Simulation summary

Q: What does DD-RSH-CAM with spin-orbit coupling give for CsZnP [P6₃/mmc, #194]?
A: The offset of the lowest direct gap above the band gap calculated with DD-RSH-CAM is 0.34 eV.

Q: What does DD-RSH-CAM with spin-orbit coupling give for BaCuSeF [P4/nmm, #129]?
A: The offset of the lowest direct gap above the band gap calculated with DD-RSH-CAM is 0.00 eV.

Task: estimate the DD-RSH-CAM with spin-orbit coupling result for CsLiZn₂Br₆ [I4/mcm, #140].
Answer: offset of the lowest direct gap above the band gap calculated with DD-RSH-CAM 0.00 eV

Q: What does DD-RSH-CAM with spin-orbit coupling give for LiGa₂IBr₆ [P2₁, #4]?
A: The offset of the lowest direct gap above the band gap calculated with DD-RSH-CAM is 0.00 eV.